{"compound": "Co2MnN3(010) slab", "space_group": "Imm2", "method": "r²SCAN", "remark": "on (010), O next to Co, H to N", "activation barrier E_a for H2O(ads) dissociation calculated with the r2SCAN functional [eV]": 0.31, "H2O dissociation TS energy (r2SCAN) [eV]": -0.64, "r2SCAN final-state (FS) energy of H2O split into neighbouring adsorbates [eV]": -0.83}